MS2 predicts that CaInLiZr in F-43m has a theoretical energy gap of 0.00 eV. DFT-r2SCAN predicts that Cu6GaHf in P4/mmm has a V/N of 13.3 Å^3/atom. DFT-HSE06 predicts that BaBiCaO6Ta in R3 (remark: doubtful) has an effective mass of electrons of 1.03 m₀. DFT-HSE06 predicts that HfRu2Ti in Fm-3m (under biaxial strain of +2.4% in the (001) plane) has a theoretical energy gap of 0.00 eV.